Pb3Ge7C2 (Cm) | optB86b-vdW | ΔE_f: 0.6 eV/atom
Pb2ZrSnO6 (P4mm) | DFT-r2SCAN | theoretical minimum vertical band gap: 3.070 eV
ScGe2SbSe5 (P3m1), -1.5% uniaxial strain along [1-100] | DFT-HSE06 | theoretical E_gap: 0.8 eV
B2 AlSc, biaxially strained by +3% in the (111) plane | DFT-PBE (remark: without LO-TO splitting) | ω_max(Γ): 281 cm^-1